Computed values

Ni13Al2 in P-1
functional: r2SCAN
intraband plasma frequency: 4.66 eV
Fermi velocity vF (rms): 3.03 ×10⁵ m/s
ρ·λ: 10.0 ×10⁻¹⁶ Ω m²
ωp,min: 4.47 eV
largest principal plasma frequency: 4.85 eV
resistivity scaling figure of merit ρλ for the best axis: 8.88 ×10⁻¹⁶ Ω m²

Cr2 F8 Mo1 in C2/m, #12
functional: r2SCAN+U
magnitude of the Mo quadrupole coupling constant: 1.71 MHz
position of the highest-frequency peak in the molybdenum NQR spectrum: 0.479 MHz

Fe1 Ga4 Ir1 Y2 in Amm2, #38
functional: r2SCAN
magnetic moment per atom: 0.0 μ_B/atom

CuAu in Pmma
functional: r2SCAN
ρλ product along the least favorable axis: 8.51 ×10⁻¹⁶ Ω m²